Calculated properties

Calculations on ZrTiSiGe (010) [Pm, #6] (t_film = 9.2 Å) with HSE06 yield a work function of 3.7 eV.

Calculations on WRu12 (001) [Im-3, #204] (t_film = 3.6 Å) with HISS yield a work function of 4.7 eV.

With HSE06, we obtain for Hf4CoBi2 (100) [I4/mcm, #140] (t_film = 10.9 Å) a work function of 4.3 eV.

Calculations on Au2Cu3Al2 (001) [C2/m, #12] (t_film = 12.6 Å) with r2SCAN+SOC yield a work function of 4.4 eV.

With HSE12s, we obtain for Mg4Zr5 (100) [I4/mmm, #139] (t_film = 9.4 Å) a work function of 3.3 eV.

With HISS, we obtain for MgCo4Ge6 (001) [I-42m, #121] (t_film = 12.9 Å) a work function of 5.2 eV.

Calculations on the (110) surface of AuCu3 [Pmmm] (6.4 Å film) with PBEsol yield a work function of 5.1 eV.

With PBEsol, we obtain for CoPtNi3Al3 (110) [P4mm, #99] (t_film = 6.0 Å) a work function of 5.0 eV.

Calculations on PuRh3 (111) [Pm-3m, #221] (t_film = 9.1 Å) with HSE06 yield a work function of 3.9 eV.

Calculations on MnAuAg (100) [I4mm, #107] (t_film = 5.0 Å) with r2SCAN yield a work function of 4.0 eV.

Calculations on the (11-20) surface of ScTe [P63/mmc] (8.1 Å film) with PBEsol yield a work function of 3.6 eV.

Calculations on ScZrNi2 (110) [Fm-3m, #225] (t_film = 11.1 Å) with GAM yield a work function of 3.5 eV.

With r2SCAN, we obtain for VWGe4 (101) [P4/mmm, #123] (t_film = 9.1 Å) a work function of 4.9 eV.

With v2-sregTM, we obtain for a thin film exposing the (110) face of RuPtP (slab thickness of about 8 Å) a work function of 4.8 eV.

With HSE12s, we obtain for VTc (110) [Pm-3m, #221] (t_film = 6.3 Å) a work function of 4.8 eV.

Calculations on the (10-10) surface of La3IrNi2Sn3 [P-62m] (19.2 Å film) with HSE06 yield a work function of 2.6 eV.

Calculations on a thin film exposing the (010) face of RuCuO4 (approximately 9 Å in thickness, {100}-oriented in the parent tetragonal frame, nitrogen in place of the outermost oxygen) with r2SCAN yield a work function of 6.2 eV.

Calculations on the (010) surface of MnCu2Zn6 [C2/m] (5.7 Å film) with HSE12 (remark: not the ground state) yield a work function of 4.2 eV.

Calculations on the (001) surface of In6GaBi2 [C2/m] (7.9 Å film) with PBEsol yield a work function of 3.7 eV.

With r2SCAN, we obtain for the (110) surface of Mo2RuCu [P4mm] (9.0 Å film) a work function of 4.8 eV.

With PBEsol, we obtain for the (001) surface of InNiO3 [Pnma] (10.2 Å film) (remark: doubtful) a work function of 5.7 eV.

Calculations on Ca4Se3 (10-11) [R-3m, #166] (t_film = 7.1 Å) with r2SCAN yield a work function of 3.6 eV.

With PBEsol, we obtain for the (100) surface of Pb2CdSSe2 [Imm2] (10.3 Å film) a work function of 4.4 eV.

Calculations on CsCl-type ScZn (110) (t_film = 7.0 Å) with PBEsol yield a work function of 4.0 eV.

With HSE06, we obtain for a thin film exposing the (100) face of La2Rh2Pd (roughly 9 angstroms thick, using the ordered phase's crystallographic axes) a work function of 3.0 eV.

Calculations on a (110) film of MgYAuCu (about 7 Å thick, with Li for the outermost Au) with optB88-vdW yield a work function of 3.3 eV.

With PBEsol, we obtain for Sc4Ni5Zn (110) [P4/mmm, #123] (t_film = 4.4 Å) a work function of 3.6 eV.

With rev-vdW-DF2, we obtain for a (001) film of Ba4InO (about 9 Å thick (on the ordered crystal's own axes), with Pb for the outermost Ba) (remark: doubtful: the pseudopotential, basis or grid may have caused an error) a work function of 2.5 eV.

Calculations on TiRuRhAl (110) [F-43m, #216] (t_film = 6.4 Å) with WC yield a work function of 4.5 eV.

With r2SCAN+rVV10, we obtain for TiMnIrSn (110) [F-43m, #216] (t_film = 6.5 Å) (remark: doubtful) a work function of 4.4 eV.

With r2SCAN, we obtain for PdNi3 (110) [P4/mmm, #123] (t_film = 3.6 Å) a work function of 5.0 eV.

Calculations on Zr2RuGa3 (10-10) [P63/mmc, #194] (t_film = 13.5 Å) with r2SCAN+SOC yield a work function of 3.7 eV.